Calculated properties

compound; space group; functional; remark; ΔH_mix relative to Ti₆MoFe (I4/mmm) and Ti₆MoNi (I4/mmm) [meV/atom]
Ti12Mo2FeNi; Cmmm; BEEF-vdW; doubtful: it includes the strain energy of another functional's geometry; -5.118